{"formula": "AlPb2TaO6", "sg": "Pmm2", "xc": "r2SCAN", "hole effective mass mh* harmonically averaged over directions [m₀]": 0.509}
{"formula": "ZnPtF6", "sg": "R-3", "case": "uniaxial strain ε = +1% along [11-20]", "xc": "WC", "remark": "doubtful", "hole effective mass mh* harmonically averaged over directions [m₀]": 3.256}
{"formula": "BaHg2Si2Se7", "sg": "Pc", "case": "+3% biaxial strain in the (001) plane", "xc": "PBE", "hole effective mass mh* harmonically averaged over directions [m₀]": 1.077}
{"formula": "GaAl3As4", "sg": "Pm", "case": "under +2.25% shear between [001] and [100]", "xc": "PBEsol+D3(BJ)", "hole effective mass mh* harmonically averaged over directions [m₀]": 0.200}